According to LDA, Bi (space group No. 141) has an average DOS within approximately ±0.2 eV of the Fermi level of 0.527 states/eV per atom and an average band velocity magnitude at E$_F$ of 14.74 10⁵ m/s.
According to PBE, theta-Ni$_2$Si (space group No. 194) (pressurized to 6 GPa) has an average DOS within approximately ±0.2 eV of the Fermi level of 0.553 states/eV per atom.
At the r2SCAN+rVV10 level, 1T-TaSe$_2$ shows an average DOS within approximately ±0.2 eV of the Fermi level of 0.512 states/eV per atom, an average band velocity magnitude at E$_F$ of 5.253 10⁵ m/s, a G$_{VRH}$ of 29.84 GPa, a modulus of elasticity (Hill average) of 72.57 GPa, an E − E_2H of 17.89 meV/atom and a Poisson's ratio ν$_H$ in the Hill approximation of 0.216.
According to rev-vdW-DF2, GaAlSe2Te (space group R3m) (on the lattice of ScGaSe2Te) has an average DOS within approximately ±0.2 eV of the Fermi level of 0.307 states/eV per atom.
According to PBE, Al$_2$PtTi (space group No. 225) has an average DOS within approximately ±0.2 eV of the Fermi level of 0.675 states/eV per atom, an average band velocity magnitude at E$_F$ of 2.920 10⁵ m/s, a near-E$_F$ spin polarization of 64.99 % and a maximum local spin moment of 1.329 μ_B.
At the PBE level, AlWTi (space group No. 42) (-2.4% axial strain in the [010] direction) shows an average DOS within approximately ±0.2 eV of the Fermi level of 0.853 states/eV per atom, an E$_{strain}$ of 7.140 meV/atom and an axial stress under uniaxial loading (tensile positive) of -5.745 GPa.
At the PBE level, PbSiGe$_2$ (space group No. 156) ([0001] axis strained by -2.25%, remaining dimensions unchanged) shows an average DOS within approximately ±0.2 eV of the Fermi level of 0.136 states/eV per atom, an E$_{strain}$ of 4.693 meV/atom and an axial stress under uniaxial loading (tensile positive) of -2.418 GPa.
At the r²SCAN level, MoCrTaC$_3$ (space group No. 156) shows an average DOS within approximately ±0.2 eV of the Fermi level of 0.442 states/eV per atom, a near-E$_F$ spin polarization of 13.41 % and a maximum local spin moment of 2.035 μ_B.
According to LDA (VWN), Fe$_5$Pd (space group No. 187) has an average DOS within approximately ±0.2 eV of the Fermi level of 1.482 states/eV per atom, a near-E$_F$ spin polarization of 19.08 % and a maximum local spin moment of 1.865 μ_B.
At the PBE level, Ni$_2$CoFeB$_2$ (space group No. 42) shows an average DOS within approximately ±0.2 eV of the Fermi level of 0.928 states/eV per atom, a near-E$_F$ spin polarization of -36.00 % and a maximum local spin moment of 1.834 μ_B.
At the r²SCAN level, FeTiH$_2$ (space group No. 65) (initial space group P2/m) (remark: not the ground state) shows an average DOS within approximately ±0.2 eV of the Fermi level of 0.569 states/eV per atom, a near-E$_F$ spin polarization of -16.08 % and a maximum local spin moment of 2.018 μ_B.
According to LDA, a 2D sheet of V$_2$WS$_6$ (fixed WMo$_2$S$_6$ cell) has an average DOS within approximately ±0.2 eV of the Fermi level of 0.538 states/eV per atom and a maximum local spin moment of 0.000 μ_B.